Calculated properties

Task: estimate the DFT (r2SCAN) result for polar orthorhombic (Pca21) Hf0.5Zr0.5O2 with Lu on 3.12% of the cation sites and Ta on 3.12% of the cation sites (stress-free, one quasi-random Hf15Zr15LuTaO64 cell, uniform polarization reversal with oxygen crossing the cation planes, through Pbcm) (remark: the same calculation in r2SCAN+rVV10 missed its lab check; real films switch at far lower fields).
Answer: intrinsic coercive field from the path's steepest slope (forward) 17.0 MV/cm and intrinsic coercive field from the path's steepest slope (backward) 17.2 MV/cm